Calculated properties

diffusion of Ge along the fcc Rh Σ5 (210)[001] symmetric tilt GB
functional: DFT-r2SCAN
remark: this method missed its lab check
energy change on segregation from the lowest-energy site in bulk Rh (negative if energetically favourable): -0.84 eV